Calculated properties

Q: What does r2SCAN+SOC give for the Bi2 Ca1 Rh1 (100) surface (P4/nmm) (9.0 Å film)?
A: The work function is 3.71 eV.

Q: What does r2SCAN+rVV10 give for the Co2 Ir2 Ru1 (0001) surface (R-3m) (10.5 Å film)?
A: The work function is 5.60 eV.

Q: What does PBEsol give for the Al3 Au1 Ru2 (110) surface (P4/mmm) (4.3 Å film)?
A: The work function is 4.79 eV.

Task: estimate the HSE06 result for the Au1 Ge1 La2 (110) surface (Fm-3m) (5.3 Å film) (remark: doubtful: it includes the strain energy of another functional's geometry).
Answer: surface energy 0.77 J/m²

Q: What does PBEsol give for the Co1 Ni1 Zr4 (100) surface (I422) (9.5 Å film)?
A: The density of states within about 0.2 eV of the Fermi level is 1.273 states/eV per atom.

Task: estimate the AM05 result for B1 Ga3 In1 P5 (R3m).
Answer: computed widest gap near the Fermi level 0.229 eV and computed gap between filled and empty levels 0.229 eV

Task: estimate the HSE06 result for MgZnGe2P4 (I-4).
Answer: computed band gap 2.07 eV

Task: estimate the SOGGA result for a (001)-oriented slab of Cu5 Pt6 Sb1 (about 12 Å thick (on the ordered crystal's own axes), with Ni for the outermost Cu).
Answer: net magnetic moment 0.05 μB per atom

Task: estimate the SevenNet-l3i5 (machine-learned potential) result for the Al1 Pb2 Ti5 (101) surface (I4/mcm) (9.3 Å film).
Answer: surface energy 1.06 J/m²

Q: What does PBEsol give for Hf1 Pd1 Rh1 Sn1 (F-43m) (remark: without LO-TO splitting)?
A: The highest zone-center phonon frequency is 157 cm⁻¹.

Task: estimate the PBEsol+DMFT result for Fe4Pt3Pd (P-1).
Answer: largest lasting moment of a d shell in the paramagnet 2.738 μB and largest instantaneous moment of a d shell 2.914 μB

Q: What does r2SCAN give for Ba1 Ca1 S4 Sr2 (Cmmm) (remark: doubtful)?
A: The mean electron effective mass is 0.44 electron masses.